InGaZnO4 (space group P2/m), zinc–oxygen divacancy, with its cations ordered, on the O site with 2 Ga + 2 Zn neighbours at a mean 1.99 Å, net spin 0 μB at charge +2 and 1 μB at charge +1, in a metastable form at charge +1 by HISS (remark: one charge is never the lowest (negative U); such values missed their lab check) → Franck–Condon shift dFC in charge state +2, from the geometry of charge state +1 1.62 eV, dimensionless Huang–Rhys coupling constant S for the defect relaxing in charge state +2 from its charge +1 geometry 60, 1D effective phonon energy ħΩ, charge +2, +2/+1 CCD 24 meV, 1D effective phonon energy ħΩ, charge +1, +2/+1 CCD 23 meV, emission linewidth at 0 K for hole capture by the +1 charge state 0.54 eV
clean (111) surface of rhodium, Si atom (bonded to 3 Cl and Si; one of 2 alike) of intact adsorbed Si2Cl6, coverage 1.01 per nm² by r²SCAN ΔSCF on r²SCAN+rVV10 geometries (remark: not checked against measurements; at best metastable, as a reacted form is lower) → Si 2p3/2 core-level shift relative to Si bonded to 3 Cl and one Si in gas-phase Si2Cl6 after adding the work function of the adsorbate-free surface -1.64 eV, initial-state term of ΔEB(Si 2p3/2) relative to Si bonded to 3 Cl and Si in gaseous Si2Cl6 (adsorbate-free work function φ added to the surface EB) 1.07 eV, final-state term of the Si 2p3/2 CLS (ref. Si bound to 3 Cl and Si in Si2Cl6 gas, adsorbate-free surface WF added) -2.71 eV
monoclinic HfO2, molybdenum interstitial defect, charge -1, spin 1/2, about C1 symmetry, nucleus: Hf with 7 O at 2.03 to 2.26 Å, 3.59 Å from the atom with the most spin by PBEsol on HSE06 geometries (remark: hardly checked against measurements for such a metal; the isotropic part lacks core polarization) → A_iso(¹⁷⁷Hf) 10.6 MHz, ¹⁷⁷Hf anisotropic hyperfine parameter b (A∥ = a + 2b) 0.72 MHz
two-atom system of uncharged Tc and Hf in free space, lowest electronic state found, relative to the separate atoms by scalar-relativistic ωB97M-V (remark: not checked against measurements; lacks spin-orbit coupling, which matters here) → interaction energy ΔE_int at 1.1 Å 123.3 eV, interaction energy ΔE_int at 1.2 Å 72.74 eV, interaction energy ΔE_int at 1.3 Å 41.92 eV, interaction energy ΔE_int at 1.4 Å 22.98 eV, interaction energy ΔE_int at 1.5 Å 11.44 eV, interaction energy ΔE_int at 1.6 Å 4.661 eV
CuAl2-type Zr2Rh, r2SCAN structure by r²SCAN + Boltzmann transport with a constant mean free path (remark: this method missed its lab check; the lattice has imaginary phonons at 295 K in one or more functionals; the bands' parts of the mean Hall coefficient nearly cancel, so unequal scattering could change even its sign) → ordinary RH at 295 K (H ∥ a, low-field limit, negative if electron-like) 1.15 ×10⁻¹⁰ m³/C, ordinary weak-field Hall coefficient at 295 K with the field along the c axis (negative for electron-like carriers) -1.26 ×10⁻¹⁰ m³/C, ordinary RH at 295 K (low-field limit, directional average, negative if electron-like) 0.349 ×10⁻¹⁰ m³/C
(2×1)-reconstructed Si(100) carrying one H on every dimer atom, etch step H2O2(g) → H2O (near the surface, with no covalent bond to it) + O (on its neighbour Ge and a further Si), with the surface's Ge-Si parted (the first reaction of H2O2 near the Si-Ge back bond of (*Ge)(*Si)(*SiH)SiH; Ge in place of one of the site's Si neighbours), 1.18 nm² cell by r²SCAN+rVV10 (remark: this method missed its lab check on barriers; another bond may react more easily) → forward activation barrier starting from the adsorbed reactant 0.72 eV, relative energy of the transition state, with the separated reactants as zero 0.44 eV, Eb,rev 4.65 eV, overall activation energy, taken as the largest climb from any state to a later one 0.72 eV
wurtzite GaN (space group P63mc), vacancy of N next to interstitial H, charge +1, spin 1/2, about Cs symmetry, nucleus: Ga with 3 N at 1.91 to 1.95 Å, with the most spin, mean of 2 alike by HSE06 (remark: this charge is never the stable one; the isotropic part lacks core polarization) → ⁶⁹Ga isotropic hyperfine coupling 764 MHz, ⁶⁹Ga anisotropic hyperfine parameter b (A∥ = a + 2b) 53.2 MHz
non-crystalline Al2O3 with 7.2 surface OH groups per square nanometer, reaction MoF6 → MoF5* + F* at a full inhibitor layer of butylphosphonic acid (bound by BuPO3H2 + OH* → PC4H10O3* + H2O; 5.4 per nm²), 1.11 nm² cell, gas at 10 Pa by transition-state theory on HSE06-D3(BJ)//r²SCAN+rVV10 (remark: not checked against measurements; from a constrained structure, not a true saddle; one patch of a glass that a learned potential made; the reference layer relaxed to a lower form; the slab has a lower form; with estimated vibrations) → log k (base 10, k in s⁻¹) for the surface reaction from the adsorbed state at 400 °C -34.6
the gas-phase dissociative electron attachment e⁻ + Ni(CO)3(thf) → Ni(CO)3⁻ + THF, thf: tetrahydrofuran by r²SCAN-D4//ωB97X-D3(BJ) (remark: not checked against measurements) → thermochemical reaction threshold ΔE(0 K) -0.89 eV
an adlayer of atomic P on Mo(110), 1.12 nm² cell by optB88-vdW//rev-vdW-DF2 → mean energy of formation per adsorbate from PH3(g) and H2(g) at 14.3 per nm² -1.24 eV, mean energy of formation per adsorbate from PH3(g) and H2(g) at 15.2 per nm² -1.13 eV
the gas-phase dissociative ionization e⁻ + InMe(OH)2 → In(OH)2⁺ + CH3 + 2 e⁻ by r²SCAN-D4//ωB97X-D3(BJ) (remark: not checked against measurements) → thermochemical reaction threshold ΔE(0 K) 10.14 eV
amorphous In2O3, O atom (bonded to 3 In; 3.86 Å from the defect) at interstitial H (charge +1; as a hydroxyl; nearest metals In at 2.7 Å, In at 2.7 Å, In at 2.8 Å, In at 3.1 Å and In at 3.3 Å) by r2SCAN (remark: not checked against measurements; a learned potential made the glass; includes a lasting rearrangement of the glass; without the cell's charged background, about 0.2 eV higher per unit of positive charge; with the core hole its sign may differ) → initial-state O 1s core-level shift (CLS) from the mean O binding energy in the defect-free film -0.41 eV, ΔEB(O 1s, initial state) with respect to the same site in the defect-free cell 0.08 eV
CHCC(C)CC on Ru(10-11) by optB88-vdW//rev-vdW-DF2 (remark: the same calculation in rev-vdW-DF2 missed its lab check) → formation energy relative to CH4(g) and H2(g) 7.44 eV
a-Si2N2O with mixed termination (1.7 NH2 + 3.4 OH + 3.4 NH per nm²), reaction N-H* + HfCp(NMe2)3 → N-Hf(C5H5)(NMe2)2* + HNMe2 (HfCp(NMe2)3 = (cyclopentadienyl)tris(dimethylamido)hafnium), 1.18 nm² cell by optB88-vdW//r²SCAN+rVV10 (remark: r2SCAN+rVV10 missed its lab check on barriers; a lower path may exist; its edge-sharing tetrahedra may be unusually reactive; one patch of a glass that a learned potential made; the slab has a lower form) → ETS − EIS, with the adsorbed state as initial state (IS) 0.61 eV, transition-state level, with the zero of energy at the separated reactants -0.53 eV
gas-phase dissociative electron attachment e⁻ + Ge(OH)(OiPr) → Ge(OiPr)⁻ + OH by ωB97M-V//ωB97X-D3(BJ) (remark: not checked against measurements) → thermochemical reaction threshold ΔE(0 K) 3.87 eV
amorphous indium-zinc oxide (1:3 In:Zn), In atom (with a share of the trapped electrons; neighbours O at 2.11, 2.14 and 2.15 Å; nearest metal Zn at 2.59 Å; 2.41 Å from the defect) at interstitial H (charge -1; as a hydroxyl; nearest metals In at 2.4 Å, Zn at 2.5 Å, Zn at 2.6 Å, Zn at 2.8 Å and Zn at 2.9 Å) by r2SCAN (remark: not checked against measurements; a learned potential made the glass; it may ionize in a larger cell; metals trap two of the electrons, and in HSE06 such forms are almost never as stable as charge +1; includes a lasting rearrangement of the glass; without the cell's charged background, about 0.2 eV higher per unit of positive charge; with the core hole its sign may differ) → initial-state In 1s core-level shift (CLS) from the mean In binding energy in the defect-free film 0.08 eV, ΔEB(In 1s, initial state) with respect to the same site in the defect-free cell -0.11 eV
vanadium on Mo's site beside an adatom of H in free-standing monolayer 2H-MoTe2 by dielectric-dependent range-separated hybrid r²SCAN (remark: the same atoms are lower as another defect; its spin or shape changed in this method; such values missed their lab check) → trap level Et − Ev (0/+) 0.12 eV, trap depth Ec − Et (0/+) 1.78 eV, (+1/0) charge transition level relative to the vacuum level -5.28 eV, trap level Et − Ev (-/0) 1.61 eV, trap depth Ec − Et (-/0) 0.29 eV, (0/-1) charge transition level relative to the vacuum level -3.79 eV
C-type Sc2O3, zirconium-on-scandium substitution, on the 8a site with 6 O neighbours at a mean 2.12 Å, with the pure elements as reservoirs by r²SCAN with HSE06 band edges (remark: not checked against measurements) → formation energy ΔEf with the Fermi level at the center of the bandgap -0.22 eV, most stable charge state with the Fermi level at midgap 1 e
CHNH* -> HCN* + H* on RhSi(011) with the MnP structure, Si-terminated, in the b < a < c setting by harmonic transition-state theory on rev-vdW-DF2 (remark: this method missed its lab check on barriers) → base-10 logarithm of the forward reaction rate constant in s⁻¹ at 200 °C -0.4, base-10 logarithm of the forward reaction rate constant in s⁻¹ at 300 °C 1.9, base-10 logarithm of the forward reaction rate constant in s⁻¹ at 400 °C 3.6, log10 of the backward rate constant in site⁻¹ s⁻¹ at 300 °C and unit coverages 5.7
6-cation-layer α-Ga2O3(01-12) slab (corundum, R-3c) in vacuum, indexed on a 5.0 × 5.0 × 13.4 Å cell, bare by r²SCAN+rVV10 (remark: not checked against measurements) → layer-resolved ECoN averaged over both slab faces, cation layer 1 from the surface 4.7, layer-resolved ECoN averaged over both slab faces, cation layer 2 from the surface 5.8, layer-resolved ECoN averaged over both slab faces, cation layer 3 from the surface 5.7
bare C54 TiSi2(001) surface, reaction Ru(dmbd)(CO)3 → C9H9O3Ru* + H* (by C-H scission; Ru(dmbd)(CO)3 = tricarbonyl(2,3-dimethylbutadiene)ruthenium), 1.57 nm² cell by rev-vdW-DF2//r²SCAN+rVV10 (remark: not checked against measurements; other bonds change too; the slab has a lower form) → adsorbed-product state energy with respect to the isolated reactants -2.15 eV
surface-bound NH2 layer on (010)-oriented ScSi with scandium–silicon termination (unit cell with c < a < b), 1.16 nm² cell by rev-vdW-DF2 (remark: the surface itself rearranges; may be far too high, as forms that rebuild the surface were set aside) → eΦ at an adsorbate coverage of 12.0 per nm² 2.55 eV, average Bader charge per adsorbate at a coverage of 12.0 nm⁻² -0.68 e, eΦ at an adsorbate coverage of 12.9 per nm² 2.53 eV, average Bader charge per adsorbate at a coverage of 12.9 nm⁻² -0.68 e, eΦ at an adsorbate coverage of 13.8 per nm² 2.37 eV, average Bader charge per adsorbate at a coverage of 13.8 nm⁻² -0.69 e
the reaction SiH2N(C(CH3)(NCH3))(CH3)* → SiHN(C(CH3)(NCH3))(CH3)* + H* on Co(0001) by optB88-vdW//rev-vdW-DF2 (remark: not checked against measurements) → surface reaction energy ΔE, each adsorbate in its own cell -0.14 eV
CNH(ad) → CN(ad) + H(ad) on β-Mo2N(001) (Mo/N-terminated) by harmonic transition-state theory on r²SCAN+rVV10//rev-vdW-DF2 (remark: the same calculation in rev-vdW-DF2 missed its lab check on barriers) → log10 of the backward rate constant in site⁻¹ s⁻¹ at 300 °C and unit coverages 2.8
amorphous TiO2 with 4.1 OH per nm², reaction C2H3O2* + H2 → AcOH + H* at a full inhibitor layer of acetic acid (bound by AcOH + OH* → C2H3O2* + H2O; 4.1 per nm²), 1.46 nm² cell by optB88-vdW//r²SCAN+rVV10 (remark: r2SCAN+rVV10 missed its lab check on layers' densities and losses; one patch of a glass that a learned potential made) → adsorbed-product state energy with respect to the isolated reactants 1.17 eV, net reaction energy with reactants and products at infinite separation 2.38 eV, desorption energy of the gaseous by-product 1.21 eV
clean (111) surface of iridium, surface Ir atom (bonded to 9 Ir, and to Ti of the adsorbate; level with the adsorbate-free surface's top heavy atom; one of 2 alike) beside reacted TiI4 (split into I2Ti (on Ir) and 2 × I (on Ir)), coverage 0.98 per nm² by r²SCAN+rVV10 (remark: other products may be lower) → shortest Ir-Ir bond distance 2.63 Å, Ir-Ir bond length (max) 2.80 Å, bond length between surface Ir and adsorbate Ti 2.35 Å
RuAl(110) (clean surface), Ga atom (bonded to 2 C, and to 2 Ru and Al of the surface) of intact adsorbed GaEt3, coverage 1.00 per nm² by PBEsol ΔSCF on r²SCAN+rVV10 geometries (remark: its lab check passed, but had no case like this; partly dissociated, with a bond stretched by over 18%; its calibration, in a metal, may not carry over; at best metastable, as a reacted form is lower) → BE(Ga 2p3/2) relative to the Fermi edge with single-line experimental calibration 1116.11 eV
Si_W defect in a free-standing 2H-WS2 monolayer by HSE06 (remark: such sites, shapes and spins missed their lab check) → spin magnetic moment per supercell, charge state +1 1 Bohr magnetons, minimum Si–S distance for defect charge +1 2.20 Å, Bader charge of the Si atom in charge state +1 2.31 e, minimum Si–S distance for defect charge 0 2.21 Å, Bader charge of the Si atom in charge state 0 2.36 e, spin magnetic moment per supercell, charge state -1 1 Bohr magnetons
methylated amorphous SiO2 as a model for SiOCH, with 2.8 Si–CH3 nm⁻² and 1.4 OH nm⁻², reaction Mo(cht)(CO)3 → Mo(cht)(CO)2* + CO (Mo(cht)(CO)3 = tricarbonyl(cycloheptatriene)molybdenum), 1.45 nm² cell, gas at 10 Pa by transition-state theory on rev-vdW-DF2//r²SCAN+rVV10 (remark: this method missed its lab check on sticking probabilities; one patch of a glass that a learned potential made; the slab may have a lower form; with estimated vibrations) → log10 of the net rate per site in s⁻¹ at 150 °C, for this reaction in the absence of competing ones -14.5, log10 of the net rate per site in s⁻¹ at 250 °C, for this reaction in the absence of competing ones -12.0, log10 of the net rate per site in s⁻¹ at 350 °C, for this reaction in the absence of competing ones -10.3, log10 of the net rate per site in s⁻¹ at 450 °C, for this reaction in the absence of competing ones -9.0
gas-phase reaction Ru(acac)2(CO)2 → Ru(acac)(CO)2 + acac, acac: acetylacetonato by a collision-limit estimate on ωB97M(2)//PBE0-D3(BJ) (remark: not checked against measurements) → log10 k∞ (s⁻¹), upper bound, 200 °C -15.2, log10 k∞ (s⁻¹), upper bound, 300 °C -8.7, log10 k∞ (s⁻¹), upper bound, 400 °C -4.2
an O dangling bond (backed by two Al) with added H near the interface of amorphous Al2O3 on monolayer MoS2, 0.9 Å into the amorphous Al2O3 from interface 2 by r²SCAN+rVV10 (remark: one site in one model; a lower structure may be missing; not checked against measurements) → binding energy (positive if bound) relative to a free H atom (Fermi level at the VBM of monolayer MoS2) 4.38 eV, binding energy (positive if bound) relative to a free H atom (Fermi level at mid-gap of monolayer MoS2) 3.51 eV, binding energy (positive if bound) relative to a free H atom (Fermi level at the CBM of monolayer MoS2) 2.65 eV
a free-standing (100) film of 6 cation layers cut from polar orthorhombic (Pca21) Hf0.5Zr0.5O2, polar axis c, Hf and Zr in alternate planes, with 2 H2O taken up on each face per 26 Å² cell by r²SCAN+rVV10 (remark: not checked against measurements) → effective coordination number in cation layer 1, counted from the positively polarized surface 6.6, effective coordination number in cation layer 2, counted from the positively polarized surface 6.7, effective coordination number in cation layer 3, counted from the positively polarized surface 6.8, effective coordination number in cation layer 4, counted from the positively polarized surface 6.8, effective coordination number in cation layer 5, counted from the positively polarized surface 6.8, effective coordination number in cation layer 6, counted from the positively polarized surface 6.8